DFT results

crystal; space group; theory; enthalpy of formation [eV/atom]
Lu4Cd3O9; C2/m, no. 12; r²SCAN; -2.79